Calculated properties

Calculations on Na2CsTeCl [Cmcm, No. 63] with r²SCAN+rVV10 yield an electron density-of-states effective mass of 0.30 m0, an electron effective density of states (Nc) at 300 K of 4.1e+18 cm⁻³, a spacing of the two lowest CBs of 1.23 eV, a hole effective mass m_p* of 1.3 m0, a hole DOS mass m_dh of 2.8 m0 and a valence band effective density of states N_v at 300 K of 1.2e+20 cm⁻³. With r²SCAN, we obtain for WTa4Ti2 [P-1, No. 2] an interband part of Im ε(ω) at a photon energy of 0.5 eV of 151, an interband part of Im ε(ω) at a photon energy of 0.75 eV of 78, an interband part of Im ε(ω) at a photon energy of 1 eV of 43, an interband part of Im ε(ω) at a photon energy of 1.25 eV of 26, an interband part of Im ε(ω) at a photon energy of 1.5 eV of 19 and an interband part of Im ε(ω) at a photon energy of 2 eV of 14. With r²SCAN, we obtain for BiBS3O12 [C2/c, No. 15] a cell volume per atom of 12.9 Å3/atom. Calculations on Ba6SrMg [I4/mmm] with r²SCAN yield a J_s of 0.00 T.